Computed values

Calculations on CaRhP in P2_13 with r²SCAN yield a density ρ of 4.93 g/cc, a decomposition energy ΔEd (compound minus competing phases) of -39 meV atom⁻¹, an atomisation energy per atom of 4.79 eV atom⁻¹ and a DOS at EF of 0.21 per eV per atom.

With r²SCAN+rVV10, we obtain for Sr2La2O5 in Cmcm a density ρ of 5.69 g/cc, a decomposition energy ΔEd (compound minus competing phases) of 64 meV atom⁻¹ and an atomisation energy per atom of 6.32 eV atom⁻¹.

With r²SCAN, we obtain for hafnium carbodiimide in Pbcn a density ρ of 3.80 g/cc, a decomposition energy ΔEd (compound minus competing phases) of 25 meV atom⁻¹ and an atomisation energy per atom of 6.45 eV atom⁻¹.

Calculations on CuFeO3 in R-3 with r²SCAN+U yield a density ρ of 5.69 g/cc and a decomposition energy ΔEd (compound minus competing phases) of 79 meV atom⁻¹.

Calculations on GeSiTe3 in C2/m with r²SCAN+rVV10 yield a density ρ of 5.11 g/cc, a decomposition energy ΔEd (compound minus competing phases) of 73 meV atom⁻¹ and an atomisation energy per atom of 3.28 eV atom⁻¹.

With vdW-DF-cx, we obtain for Th4Os2Br3 in P-3m1 a density ρ of 9.71 g/cc, a decomposition energy ΔEd (compound minus competing phases) of 12 meV atom⁻¹ and a DOS at EF of 0.57 per eV per atom.

With r²SCAN+rVV10, we obtain for ordered Mg0.25Zn0.75O in Pm-3m a density ρ of 6.18 g/cc, a decomposition energy ΔEd (compound minus competing phases) of 54 meV atom⁻¹ and an atomisation energy per atom of 4.22 eV atom⁻¹.

Calculations on Ti2Ni-type Hf2Co with r²SCAN yield a density ρ of 12.91 g/cc, a decomposition energy ΔEd (compound minus competing phases) of 85 meV atom⁻¹, an atomisation energy per atom of 6.01 eV atom⁻¹ and a DOS at EF of 0.80 per eV per atom.